First-principles data

According to r2SCAN, Rh migration by the vacancy mechanism in Ti2AlN (space group P63/mmc) (on Al's site, paired with a vacancy of Al) has a Rh magnetic moment at the saddle point of 0 Bohr magnetons, a relaxation volume ΔV_rel at the transition state of 0.5 Å3, a shortest Rh–Ti separation in the transition-state geometry of 2.78 Å and a shortest Rh–Al separation in the transition-state geometry of 2.79 Å. According to r2SCAN, diffusion of interstitial rhodium in hexagonal AlV2C (space group P6_3/mmc) has a Rh magnetic moment at the saddle point of 0 Bohr magnetons, a relaxation volume ΔV_rel at the transition state of 17.2 Å3, a shortest Rh–Al separation in the transition-state geometry of 2.19 Å and a shortest Rh–V separation in the transition-state geometry of 2.42 Å. At the r2SCAN level, Rh_Pt at the (111) intrinsic stacking fault in cubic Pt (space group Fm-3m) (remark: this method probably overstates the magnetism) shows a μ(Rh) at the nearest site to the fault plane of 0.88 Bohr magnetons and a magnetic moment of Rh far from the fault of 0.69 Bohr magnetons.